Simulation summary

[r2SCAN+rVV10] monoclinic (P21/c) HfO2 with uncompensated vacancies on 3.12% of the O sites, clamped to the polar phase's (111) plane at -2% biaxial strain, in its own lowest orientation, Hf32O62 cell (remark: the monoclinic phase is strongly distorted): volume per cation site = 33.99 Å³, mean in-plane stress (positive if tensile) = -3.1 GPa
[LAK on r2SCAN geometries] InP (space group F-43m) doped with 6.1×10²⁰ cm⁻³ Bi occupying 3.12% of the P sublattice, periodically repeated neutral impurity, at the pure host's r2SCAN+rVV10 lattice constants, SOC not included (remark: not checked against measurements): number of free carriers per dopant in the host's bands = 0.00
[ωB97M-V//r2SCAN+rVV10] hydroxylated HfO2(-111) in the monoclinic phase, with terminal OH at 2.3 per nm², bridging OH at 2.3 per nm² and H2O at 2.3 per nm², etch step *Hf + *OH + HF(g) + H2O(g) → *Hf-F + H2O(g) + H2O(g) (HF turning OH into H2O, with H2O as the proton's relay), 1.31 nm² surface cell (remark: not checked against measurements; a better way to the gas may need less; no saddle was found; the barrier from the intact adsorbed state is unknown): overall barrier (largest rise from any state to a later one, desorption included) = 1.85 eV
[r²SCAN] am-InGaZnO4, Zn atom (bonded to 5 O; 3.08 Å from the defect) at an O vacancy holding one H (charge +1; as H on metal; the missing O was bonded to 1 In, 1 Ga and 2 Zn; nearest metals Ga at 2.0 Å, Zn at 2.2 Å, Zn at 2.4 Å, In at 3.0 Å and Ga at 3.1 Å) (remark: not checked against measurements; a learned potential made the glass; without the cell's charged background, about 0.2 eV higher per unit of positive charge; with the core hole its sign may differ): initial-state Zn 1s binding-energy shift (relative to its element's mean in the defect-free film) = 0.18 eV, initial-state Zn 1s binding-energy shift (relative to the same atom without the defect) = 0.02 eV
[LAK + Landauer transport] NiSi(010)/O/NiSi(010) sandwich (MnP-type NiSi, 28.1 O atoms per nm²), stacking from bottom to top, close-packed rows parallel (remark: the same calculation in r2SCAN missed its lab check on sharp joins of pure metals; an idealized interface; tunneling, so only an order of magnitude; a lower structure may exist): specific resistance = 881 fΩ m², mean electron reflection probability = 99.8 %, Landauer conductance per area = 0.001133 ×10¹⁵ S/m²
[r2SCAN+rVV10] (0001)-oriented β-Si3N4 with 6.0 NH2 and 6.0 NH surface species per nm², band of the antisymmetric N-H stretch of weakly hydrogen-bonded NH2 bonded to Si (3 modes per cell) at the reacting site before the step N-H* + Hf(OMe)4 → N-Hf(OMe)3* + MeOH, cell area 1.5 nm² (remark: not checked against measurements): infrared intensity (per cell, field normal to the surface) = 11 km/mol
[RPBE on r2SCAN+rVV10 geometries] shorted metal-ferroelectric-metal structure of Pca2_1 Hf0.5Zr0.5O2(001) with Mo(110) as top and bottom electrodes, 10 cation layers thick, ordered alloy, bcc Mo strained to match the film, abrupt interfaces, single domain, polarization referenced to cubic fluorite (remark: the same calculation in r2SCAN+rVV10 missed its lab check; includes any change in the interface's bonding): change in the electron barrier on polarization switching (pointing away from the electrode minus toward it) = 0.18 eV
[r²SCAN] interstitial fluorine at the (221)[1-10] Σ9 symmetric tilt grain boundary of CsCl-type RuAl, site of lowest segregation energy, one solute atom per 0.80 nm²: shortest F-Al distance from the solute = 1.85 Å, shortest F-Ru distance from the solute = 2.37 Å, Bader charge of the F solute = -0.95 e, Voronoi volume of the F solute = 12.0 Å³
[scalar-relativistic CCSD(T)] pair of neutral As and Ba atoms in vacuum, lowest-energy electronic solution found, classical scattering integral over the repulsive part of the pair potential, energy as ECM (remark: not checked against measurements; less sure, as one determinant describes the pair poorly): momentum-transfer cross section (at 100 eV) = 5.32 Å², momentum-transfer cross section (at 300 eV) = 3.25 Å²
[PBE0-D3(BJ)//ωB97X-D3(BJ) (ωB97X-V for some structures)] reactant complex of the gas-phase oxidative addition MoCp(CO)(NO) + CH3CH2I → Mo(C2H5)CpI(CO)(NO), spin-zero state (remark: not checked against measurements): enthalpy at 298 K relative to the separated reactants = -128.4 kJ/mol
[ωB97M-V without VV10//ωB97X-D3(BJ)] gaseous YCl2(OiPr), name: dichloro(isopropoxo)yttrium (remark: not checked against measurements): mean static electronic polarizability = 16.1 Å³
[GGA-PBEsol] non-polar orthorhombic (Pbcn) HfO2 with uncompensated vacancies on 4.69% of the O sites, stress-free, Hf32O61 cell (remark: not checked against measurements): shortest edge of the pseudocubic cell = 4.937 Å, middle edge of the pseudocubic cell = 5.161 Å, longest edge of the pseudocubic cell = 5.639 Å
[r²SCAN] rutile tin(IV) oxide in P42/mnm, molybdenum interstitial (remark: the guest may have taken a host atom's site): Bader charge of the Mo atom (defect charge +6) = 2.83 e, Bader charge of the Mo atom (defect charge +5) = 2.57 e, Bader charge of the Mo atom (defect charge +4) = 2.28 e
[rev-vdW-DF2//r2SCAN+rVV10] initially bare bixbyite In2O3(111), after adsorbing 3.4 HBr per nm², removal of one surface atom as H2O(g), 1.78 nm² cell (remark: not checked against measurements; an upper bound): removal energy (at the easiest site found, with any ligands taken from the surface) = 0.70 eV
[rev-vdW-DF2] CHCO adsorbed on the Ru (0001) facet (remark: this method missed its lab check): formation energy (against CH4(g), H2O(g) and H2(g)) = 2.04 eV
[r2SCAN+rVV10] greenockite (cadmium(II) sulfide), silicon interstitial: Bader charge of the Si atom (defect charge +2) = 1.08 e, Bader charge of the Si atom (defect charge +1) = 0.94 e, Bader charge of the Si atom (defect charge 0) = 0.62 e
[rev-vdW-DF2 on r2SCAN+rVV10 geometries] organosilicate glass (SiCOH) with 25% of the bridging O atoms replaced by CH2 (Si32C16O48H32 supercell), one Ar atom, site of lowest insertion energy in one supercell, nearest atom of the unperturbed glass 3.32 Å from its center, tightest contact Ar–H 3.33 Å (remark: not checked against measurements; the glass is a bond-switching model): solution energy (from the free gas, negative if bound) = -0.23 eV
[rev-vdW-DF2] elementary step CCHCHC(C)CHC* + * → CCHCHCCHC* + C* on Rh(111) (remark: the saddle has no imaginary mode on a rigid slab; the barrier may be too low, as DFT didn't follow the whole path): C-C distance in the transition state (breaking bond) = 2.33 Å, net Bader charge on the adsorbate in the transition state = -0.95 e, zero-point correction to the forward barrier = -0.06 eV
[transition-state theory on optB88-vdW//r2SCAN+rVV10] amorphous Al2O3 with 7.2 OH/nm², reaction O-H* + MoF6 → O-MoF5* + HF at a full inhibitor layer of butylphosphonic acid (bound by BuPO3H2 + OH* → PC4H10O3* + H2O; 5.4 per nm²), less one molecule per cell,, surface cell area 1.11 nm², p = 10 Pa (remark: not checked against measurements; one patch of a glass that a learned potential made; the reference layer relaxed to a lower form; the slab has a lower form; with estimated vibrations): log10 of the rate constant of the reaction from the adsorbed state in s⁻¹ (400 °C) = 2.0
[r2SCAN on r2SCAN+rVV10 geometries] substrate-free ultrathin film of anatase-type TiO2 (parent space group I41/amd, (110) orientation, 6 cation layers), uncovered surfaces (remark: not checked against measurements): surface energy (mean of both faces) = 1.27 J/m2, magnitude of the difference between its faces' vacuum levels = 0.00 eV
[optB88-vdW//r2SCAN+rVV10] amorphous SiO2 with 4.1 OH/nm², reaction O-H* + WCl5 → O-WCl4* + HCl at a full inhibitor layer of acetic acid (bound by AcOH + OH* → C2H3O2* + H2O; 3.4 per nm²), less one molecule per cell,, 1.45 nm² supercell (remark: not checked against measurements; one patch of a glass that a learned potential made; the slab has a lower form): reaction energy (from the separated reactants to the separated products) = -0.20 eV
[r2SCAN+rVV10] free-standing graphene sheet with one C atom on it and a V6 pore (one missing hexagon) whose 6 edge atoms are replaced by N (remark: r2SCAN+rVV10 missed the one such barrier measured; the atom falls into the opening, which then holds it; changing places with one of the sheet's atoms may be far easier): barrier to pass through the sheet from where it lands = 0.00 eV
[GGA-PBEsol] a single Ir adatom on Ir(111) with Mn in a quarter of its top layer (remark: the same calculation in r2SCAN+rVV10 missed its lab check on metal adatoms; the added element's arrangement is assumed): adsorption energy from the free atom (negative if bound) = -6.503 eV
[a collision-limit estimate on CCSD(T)//PBE0-D3(BJ)] gas-phase reaction RuCp(SiH3)(CO)2 → Ru(SiH3)(CO)2 + Cp (remark: not checked against measurements): log10 of an upper bound on the high-pressure rate constant in s⁻¹ (200 °C) = -31.7, log10 of an upper bound on the high-pressure rate constant in s⁻¹ (300 °C) = -22.5, log10 of an upper bound on the high-pressure rate constant in s⁻¹ (400 °C) = -16.0
[optB88-vdW//rev-vdW-DF2] reaction TiCpNCl* → TiCpCl* + N* on N/Ti-terminated TiN(100) (remark: this method puts whole depositions too far uphill): reaction energy (each species adsorbed separately) = 2.46 eV
[r2SCAN+rVV10//rev-vdW-DF2] CH3CH2CH3 adsorbed on Si-terminated IrSi(011) (axes b < a < c) (remark: the same calculation in rev-vdW-DF2 missed its lab check): adsorption energy (negative if bound) = -0.40 eV, formation energy (against CH4(g) and H2(g)) = 1.11 eV
[RPBE on r2SCAN geometries] scandium trialuminide in Pm-3m, γ-line for a rigid shift of 1/6[11-2] on the (111) plane, glide-plane interlayer distance 2.29 Å, compressed 3% perpendicular to the slip plane, enthalpy at that constant normal stress (remark: not checked against measurements): unstable stacking fault energy (relaxed only along the normal) = 641 mJ/m², fault energy after the whole slip (relaxed only along the normal) = 601 mJ/m²
[r2SCAN+rVV10] Be,O-codoped wurtzite Al0.67Sc0.33N with 8.33% of the cation sites occupied by Be and 8.33% of the anion sites by O, stress-free, Al28Sc16Be4N44O4 SQS supercell, one configuration: static permittivity perpendicular to c (at fixed strain) = 9.44, static permittivity along c (at fixed strain) = 14.39
[RPBE//r2SCAN+rVV10] otherwise H-covered Si(001) with a (2×1) reconstruction, reaction SiH2* → Si* + H2(g) (elimination from an adsorbed fragment; the group's H leaves with one of its own H atoms) bridging neighbouring atoms of two dimers in one row (Si and Si), 2.36 nm² surface cell (remark: not checked against measurements): activation barrier = 1.86 eV, reverse barrier (from the adsorbed products) = 0.79 eV
[ωB97M-V without VV10//ωB97X-D3(BJ)] gaseous NbF3Cl2, name: dichlorotrifluoroniobium (remark: not checked against measurements): mean static electronic polarizability = 10.6 Å³
[r²SCAN] polar orthorhombic (Pca21) Hf0.5Zr0.5O2 with Ga on 6.25% of the cation sites and compensating vacancies on 1.56% of the O sites, (001) film at -1% biaxial strain, one quasi-random Hf15Zr15Ga2O63 cell, lowest unconstrained path found for polarization reversal in 32 formula units (remark: not checked against measurements): switching barrier = 29.8 meV per formula unit
[CCSD(T)//PBE0-D3(BJ)] gas-phase reaction Hf(NHEt)(NMe2)3 → HfH(NMe2)3 + HN=CHMe (remark: not checked against measurements): reaction enthalpy at 298 K = 182.4 kJ/mol